DFT results

| Crystal | Space group | System | Theory | Remark | Result |
|---|---|---|---|---|---|
| TiC | Fm-3m, cubic | Cl<sub>i</sub> center, minimum-energy configuration, Cl_C plus kicked-out C, Cl coordination 6 Ti + 4 C, off-lattice host C, Cl<sub>2</sub>(g) as the Cl reservoir | DFT (r2SCAN) | not checked against measurements; the lowest interstitial has a host atom off its site, which may take a high barrier to reach | energy of solution ΔE<sub>sol</sub> (ZPE not included) 3.69 eV; solution energy E<sub>sol</sub> including zero-point energy 3.74 eV |
| amorphous Ga<sub>2</sub>O<sub>3</sub> with one added Ca atom | - | q = +2, E<sub>F</sub> = E<sub>g</sub>/2 above the VBM, average of the lowest-energy sites of all cells | PBEsol on r2SCAN geometries | not checked against measurements; a learned potential made the glass | solution energy referenced to bulk Ca -5.72 eV; incorporation energy relative to an isolated Ca atom -7.83 eV |
| MoP | P-6m2, hexagonal | In<sub>P</sub> center | PBEsol on r2SCAN geometries | not checked against measurements | heat of solution of indium (references: bulk In and bulk P) 3.61 eV |
| an extra Cr atom in hydrogenated amorphous silicon carbonitride (SiCN:H) with 39% H | - | charge +1, Fermi level at mid-gap, mean over cells' lowest sites | DD-PBE0 on r2SCAN geometries | not checked against measurements; the glass is a bond-switching model | incorporation energy relative to an isolated Cr atom -1.17 eV |
| an extra Ag atom in hydrogenated amorphous silicon carbide (SiC:H) with 42% H | - | charge +1, Fermi level at mid-gap, mean over cells' lowest sites | DD-PBE0 on r2SCAN geometries | not checked against measurements; the glass is a bond-switching model | incorporation energy relative to an isolated Ag atom -0.01 eV |
| MoN | Pnma, orthorhombic | Os<sub>N</sub> center, rich limits from the elemental reference phases or the onset of spontaneous vacancy formation, neglecting secondary compound phases | PBEsol on r2SCAN geometries | not checked against measurements; the perfect host can distort, which makes this less sure | Os impurity formation energy in the Mo-rich limit, referenced to bulk Os 7.07 eV; Os impurity formation energy in the N-rich limit, referenced to bulk Os 8.15 eV |
| VSi<sub>2</sub> | P6<sub>2</sub>22, hexagonal | C at a vacancy trap on the V sublattice, C coordinated by 4 Si and 1 V, vacancy formation energy included, C from CH<sub>4</sub> releasing H<sub>2</sub>, removed V referenced to elemental V | r2SCAN+rVV10 on rescaled r2SCAN geometries | not checked against measurements | energy of solution ΔE<sub>sol</sub> (ZPE not included) 6.43 eV; dissolution energy with r2SCAN zero-point correction 5.87 eV |
| an extra Ta atom in amorphous Pd80Si20 | - | relaxed from the largest voids, mean over sites | DFT (r2SCAN) | not checked against measurements; a learned potential made the glass | solution energy referenced to bulk Ta -0.27 eV |
| TaC | Fm-3m | Os on Ta's site, rich limits set by the pure elements or spontaneous vacancies, ignoring other compounds | optB86b-vdW on r2SCAN geometries | not checked against measurements | Os impurity formation energy in the Ta-rich limit, referenced to bulk Os 3.10 eV; Os impurity formation energy in the C-rich limit, referenced to bulk Os 2.50 eV |
| Ta<sub>4</sub>N<sub>5</sub> | I4/m, tetragonal | Sn<sub>i</sub> center | RPBE on r2SCAN geometries | not checked against measurements | solution energy of Sn relative to bulk Sn 5.56 eV |
| TaN | P-62m, hexagonal | Ge<sub>Ta</sub> center, lowest-energy inequivalent site | optB86b-vdW on r2SCAN geometries | not checked against measurements; may not be converged with the cell's size | heat of solution of germanium (references: bulk Ge and bulk Ta) 3.42 eV |
| amorphous Si<sub>44</sub>O<sub>66</sub> cell representing SiOₓ at x = 1.5 | - | one Ar atom, most favorable site in one cell, center to nearest glass atom 3.08 Å before insertion, shortest contact after insertion 3.14 Å for Ar–O | r2SCAN on r2SCAN+rVV10 geometries | not checked against measurements; the glass is a bond-switching model | dissolution energy (referenced to the free gas, negative if favorable) -0.04 eV |
| TiAl | P4/mmm, tetragonal | He at a vacancy trap on the Al sublattice, He, CN = 5 Ti + 7 Al, one Ti atom relocated from its own site to an Al site, E<sub>sol</sub> including vacancy formation, vs He gas and the pure element Al | DFT (r2SCAN) | not checked against measurements; run without spin, though r2SCAN would give the crystal moments | energy of solution ΔE<sub>sol</sub> (ZPE not included) 4.45 eV; solution energy E<sub>sol</sub> including zero-point energy 4.51 eV |
| Mo3Al | Pm-3n | Ni on Al's site, rich limits set by the pure elements or spontaneous vacancies, ignoring other compounds | RPBE on r2SCAN geometries | not checked against measurements | Ni impurity formation energy in the Mo-rich limit, referenced to bulk Ni 0.16 eV; Ni impurity formation energy in the Al-rich limit, referenced to bulk Ni 1.09 eV |
| IrO<sub>2</sub> | P4<sub>2</sub>/mnm, tetragonal | I at a vacancy trap on the Ir sublattice, vacancy creation plus I insertion beside 6 O, HI dissociating to supply I and give off H<sub>2</sub>, removed Ir at the pure element's chemical potential | PBEsol on rescaled r2SCAN geometries | not checked against measurements | energy of solution ΔE<sub>sol</sub> (ZPE not included) 3.32 eV; dissolution energy with r2SCAN zero-point correction 3.34 eV |
| Ti<sub>2</sub>AlN | P6<sub>3</sub>/mmc, hexagonal | O at a vacancy trap on the Al sublattice, Al vacancy creation plus O insertion beside 3 Ti, chemical potentials set by O<sub>2</sub> gas and pure aluminum | r2SCAN+rVV10 on rescaled r2SCAN geometries | not checked against measurements | energy of solution ΔE<sub>sol</sub> (ZPE not included) -1.20 eV; dissolution energy with r2SCAN zero-point correction -1.17 eV |